hexagonal NiCo3 (20-21) surface in P63/mmc, hexagonal
functional: DFT-r2SCAN
E_vac − EF: 4.77 eV

tetragonal RuZr4 (310) surface in I4/m, tetragonal
functional: DFT-r2SCAN
E_vac − EF: 4.19 eV

orthorhombic tungsten digermanide (001) surface in Pnma, orthorhombic
functional: DFT-r2SCAN
E_vac − EF: 4.72 eV

orthorhombic ZnTi3N (011) surface in Cmcm, orthorhombic
functional: DFT-r2SCAN
E_vac − EF: 3.81 eV

monoclinic RuNdSi2 (010) surface in P21/m, monoclinic
functional: DFT-r2SCAN
E_vac − EF: 3.84 eV

monoclinic Ni2TcB2 (31-2) surface in C2/m, monoclinic, spin polarization neglected
functional: DFT-r2SCAN
E_vac − EF: 5.12 eV

orthorhombic BiCdNa (010) surface in Pnma, orthorhombic
functional: r²SCAN+rVV10
E_vac − EF: 3.72 eV

orthorhombic Th2MnN3 (110) surface in Immm, orthorhombic
functional: DFT-r2SCAN
E_vac − EF: 2.75 eV

ScMo2N3 in P63/mmc, (10-10) surface
functional: DFT-r2SCAN
E_vac − EF: 3.67 eV

rhombohedral Sb2As2Se3 (10-17) surface in R-3m, rhombohedral
functional: r²SCAN+D4
E_vac − EF: 4.46 eV

orthorhombic NiCrY2Si4 (105) surface in Pmmn, orthorhombic
functional: DFT-r2SCAN
E_vac − EF: 4.05 eV

Mn4OsIr2Ga in I4/mmm, (112) surface
functional: DFT-r2SCAN
E_vac − EF: 4.38 eV

tetragonal Pd2CoMn3 (110) surface in P4/mmm, tetragonal
functional: DFT-r2SCAN
E_vac − EF: 4.34 eV

CoS2 in Pnnm, (120) surface
functional: r²SCAN+rVV10
E_vac − EF: 5.52 eV

cubic VNb6Ge (201) surface in Pm-3, cubic
functional: DFT-r2SCAN
E_vac − EF: 3.89 eV

hexagonal Ta4HfC4As (0001) surface in P63/mmc, hexagonal
functional: DFT-r2SCAN
E_vac − EF: 5.34 eV

tetragonal Ta2CrO7 (001) surface in I-4m2, tetragonal
functional: DFT-r2SCAN
E_vac − EF: 8.22 eV

tetragonal AlCo4Fe2Si (112) surface in P4/mmm, tetragonal
functional: DFT-r2SCAN
E_vac − EF: 4.75 eV

Li5Ni4N4 in P-6m2, (11-20) surface, no spin
functional: DFT-r2SCAN
E_vac − EF: 3.56 eV

Ta2Co9Si in P-3m1, (10-10) surface
functional: DFT-r2SCAN
E_vac − EF: 4.58 eV

tetragonal MnCrTiC (112) surface in P4/nmm, tetragonal
functional: DFT-r2SCAN
E_vac − EF: 3.86 eV

SrCaAu2As2 in P-6m2, (11-22) surface
functional: r²SCAN+rVV10
E_vac − EF: 3.80 eV

rhombohedral Mn2Ti4Hf (11-23) surface in R-3m, rhombohedral
functional: DFT-r2SCAN
E_vac − EF: 3.69 eV

trigonal MnCr2 (20-21) surface in P-3m1, trigonal
functional: r²SCAN+rVV10
E_vac − EF: 3.80 eV

tetragonal Mn2Nb (213) surface in I4/mmm, tetragonal
functional: r²SCAN+rVV10
E_vac − EF: 4.09 eV

VMo in Imma, (001) surface
functional: DFT-r2SCAN
E_vac − EF: 4.71 eV

Ca5P3 in Cmcm, (130) surface
functional: r²SCAN+rVV10
E_vac − EF: 2.52 eV

rhombohedral Mn3Y2Si (10-11) surface in R-3m, rhombohedral
functional: DFT-r2SCAN
E_vac − EF: 2.98 eV

hexagonal MnNiGa in P63/mmc, (11-24) surface
functional: DFT-r2SCAN
E_vac − EF: 4.39 eV

orthorhombic CuRh5Y6 (112) surface in Cmmm, orthorhombic
functional: DFT-r2SCAN
E_vac − EF: 3.14 eV

orthorhombic Al8Ni5Na5O24 (100) surface in Amm2, orthorhombic
functional: DFT-r2SCAN
E_vac − EF: 3.29 eV

NiAlSb in F-43m, (110) surface, no spin
functional: DFT-r2SCAN
E_vac − EF: 4.40 eV